DFT results

Ir3 W1, slab model of the (100) surface, thickness ≈ 9 Å, indexed as {0001} in the underlying hexagonal cell, Co substituted for the outermost Ir by HSE06 → net moment 0.58 μB per atom
Cu5 Mo1 (R32, #155) by r2SCAN → net moment 0.24 μB per atom
Cu2 Fe1 Pt1 (P4mm, #99) by v2-sregTM → net moment 0.77 μB per atom
Ag1 Nd1 Sn1 (P63mc, #186) by MS1 → net moment 1.11 μB per atom